Computed values

With r2SCAN+U, we obtain for t-LiFeO2 in Pna21 (T/K = 300) an ω at 50% κ_ph accumulation (100 nm grains) of 98 cm⁻¹ and an ω at 90% κ_ph accumulation (100 nm grains) of 205 cm⁻¹.

Calculations on Ca2Ga2GeO7 in P21 with r²SCAN yield a powder SHG coefficient of 0.36 pm/V, a maximum second-order NLO coefficient d for co-polarized fundamental and SH waves of 0.50 pm/V and a Miller coefficient of 0.036 pm/V.

With GGA-PBEsol, we obtain for MgCo in Fd-3m a λ_ep (minority spin) of 0.87 and a λ_tr (minority spin) of 0.87.

With r²SCAN, we obtain for Sr3IrO6 in R-3 (at 600 K) a lattice thermal conductivity κ_L in the a direction of 3.1 W/m-K, a lattice thermal conductivity along the b axis of 3.1 W/m-K and a κ_L,c of 2.6 W/m-K.

Calculations on Co3O3(PO4) in R3m with r2SCAN+U (remark: has imaginary modes; without LO-TO splitting) yield a highest-frequency Γ mode without LO–TO splitting of 1100 cm⁻¹.

With r²SCAN, we obtain for Ca3La4O9 in R3 (remark: has imaginary modes) an optical permittivity ε_opt of 3.82, a refractive index n of 1.95, a Δn of 0.026, a below-gap reflectance of 0.104, an electronic dipole polarizability of 32.3 Å³ per formula unit and a highest polar longitudinal optical phonon frequency of 603 cm⁻¹.

With r2SCAN + spin-orbit coupling, we obtain for holes in SrB2S4 in P21/c a maximum PF/τ at 300 K of 13 ×10¹⁰ W/(m K² s), a maximum PF/τ at 600 K of 18 ×10¹⁰ W/(m K² s) and a maximum PF/τ at 900 K of 19 ×10¹⁰ W/(m K² s).

With HSE06 + spin-orbit coupling, we obtain for electrons in WO3 in P212121 a maximum PF/τ at 300 K of 13 ×10¹⁰ W/(m K² s), a maximum PF/τ at 600 K of 30 ×10¹⁰ W/(m K² s) and a maximum PF/τ at 900 K of 58 ×10¹⁰ W/(m K² s).

Calculations on Y2Ti2SiO9 in C2/m with r²SCAN (remark: has imaginary modes) yield a static dielectric constant κ of 36.4.

Calculations on Ca2(AsO4)Cl in Pbcm (T/K = 300) with r²SCAN yield a κ_lat of 2.3 W/m-K, a lattice thermal conductivity κ_l in the absence of isotopic disorder of 2.3 W/m-K, a phonon thermal conductivity κ_ph in grains of size 100 nm of 2.0 W/m-K, a phonon thermal diffusivity of 1.1 mm²/s, an isochoric volumetric heat capacity of 2.12 MJ/(m³ K) and a heat-capacity-weighted anharmonic linewidth (% of frequency) of 2.7.

Calculations on holes in Ca2InN in Cmcm with r2SCAN + spin-orbit coupling (remark: The undoped crystal's own electrons and holes change the coefficient by 10 μV/K or more up to 10²¹ per cm³ at 300 K, up to 10²¹ at 600 K and up to 10²¹ at 900 K, and the second set's often at heavier doping and lower temperature too. Those values hang on the overlap, and on giving electrons and holes the same relaxation time. r2SCAN can close a real gap. HSE06 gives these bands no gap) yield a thermopower S with 1e+18 carriers/cm³ at 900 K of 10 μV/K, a thermopower S with 1e+19 carriers/cm³ at 900 K of 11 μV/K, a thermopower S with 1e+20 carriers/cm³ at 900 K of 11 μV/K and a thermopower S with 1e+21 carriers/cm³ at 900 K of 10 μV/K.

Calculations on SrAl2(PO4)2F2 in P212121 with r²SCAN yield a stiffness coefficient c11 of 207 GPa, a stiffness coefficient c12 of 74.1 GPa, a stiffness coefficient c13 of 63.3 GPa, a stiffness coefficient c22 of 215 GPa, a stiffness coefficient c23 of 68.2 GPa and a stiffness coefficient c33 of 210 GPa.

Calculations on orthorhombic SiAs2 in Pbam with r2SCAN + spin-orbit coupling (remark: The undoped crystal's own electrons and holes change the coefficient by 10 μV/K or more up to 10¹⁸ per cm³ at 900 K, and the second set's often at heavier doping and lower temperature too. Those values hang on the gap, and on giving electrons and holes the same relaxation time. r2SCAN usually makes a gap too narrow. HSE06 gives these bands a gap of 1.50 eV) yield a Seebeck coefficient α at 600 K without doping of -285 μV/K and a Seebeck coefficient α at 900 K without doping of -217 μV/K.

With r2SCAN+U+rVV10, we obtain for Tl2Ni(H2P2O7)2·2H2O in P-1 a mean phonon frequency ⟨ω⟩ for Tl atoms of 43 cm⁻¹, a mean phonon frequency ⟨ω⟩ for Ni atoms of 220 cm⁻¹, a mean phonon frequency ⟨ω⟩ for H atoms of 1617 cm⁻¹, a mean phonon frequency ⟨ω⟩ for P atoms of 630 cm⁻¹ and a mean phonon frequency ⟨ω⟩ for O atoms of 499 cm⁻¹.

Calculations on SrGeN2 in C2/c (at 600 K) with r²SCAN yield a third-order anharmonic force in classically sampled thermal configurations as a percent of the harmonic force of 20, a four-phonon percentage of the total scattering rate of heat-carrying phonons of 23 and a 100 × κ_C/(κ_P + κ_C) of 31.

Calculations on 2H-AgInO2 with r2SCAN + spin-orbit coupling (remark: The undoped crystal's own electrons and holes change the coefficient by 10 μV/K or more up to 10¹⁸ per cm³ at 600 K and up to 10¹⁹ at 900 K, and the second set's often at heavier doping and lower temperature too. Those values, of which some even have their sign reversed, hang on the gap, and on giving electrons and holes the same relaxation time. r2SCAN usually makes a gap too narrow. HSE06 gives these bands a gap of 1.64 eV) yield an undoped thermopower at 600 K with ∇T along a of -310 μV/K, an undoped thermopower at 900 K with ∇T along a of -179 μV/K, a c-axis Seebeck coefficient α_c (undoped, T = 600 K) of -468 μV/K and a c-axis Seebeck coefficient α_c (undoped, T = 900 K) of -316 μV/K.

Calculations on SrZnCr2O8 in R-3 with r²SCAN yield a mean phonon frequency ⟨ω⟩ for Sr atoms of 84 cm⁻¹, a mean phonon frequency ⟨ω⟩ for Zn atoms of 161 cm⁻¹, a mean phonon frequency ⟨ω⟩ for Cr atoms of 452 cm⁻¹ and a mean phonon frequency ⟨ω⟩ for O atoms of 443 cm⁻¹.

With r2SCAN + spin-orbit coupling, we obtain for electrons in the conduction band of rutile-type CaCl2 a thermopower S with 1e+18 carriers/cm³ at 600 K of -601 μV/K, a thermopower S with 1e+19 carriers/cm³ at 600 K of -405 μV/K, a thermopower S with 1e+20 carriers/cm³ at 600 K of -222 μV/K and a thermopower S with 1e+21 carriers/cm³ at 600 K of -122 μV/K.

Calculations on chalcopyrite In0.5Ga0.5P with r²SCAN yield a vibrational contribution to the free energy at 50 K of 42 meV/atom, a vibrational contribution to the free energy at 100 K of 39 meV/atom, a vibrational contribution to the free energy at 200 K of 23 meV/atom, a vibrational contribution to the free energy at 298 K of -2 meV/atom, a vibrational contribution to the free energy at 600 K of -120 meV/atom and a vibrational contribution to the free energy at 1000 K of -334 meV/atom.

With r2SCAN+rVV10, we obtain for SrLa2Se4 in I-42d a gravimetric heat capacity at constant volume (298 K) of 0.248 J/g·K.

With r²SCAN, we obtain for alpha-Zr in P63/mmc a mean force-constant self-term for Zr of 102 N/m.

Calculations on BaMn(PO4)F2 in P21/c with r2SCAN+U yield a volume per atom of 13.2 A^3/atom.

Calculations on MgGaAlTe2Se2 in P1 with r²SCAN yield a powder SHG coefficient of 31.1 pm/V, a maximum second-order NLO coefficient d for co-polarized fundamental and SH waves of 57.2 pm/V and a Miller coefficient of 0.205 pm/V.

Calculations on EuClF in P4/nmm (at 600 K) with r²SCAN yield a third-order anharmonic force in classically sampled thermal configurations as a percent of the harmonic force of 28, a four-phonon percentage of the total scattering rate of heat-carrying phonons of 14 and a 100 × κ_C/(κ_P + κ_C) of 10.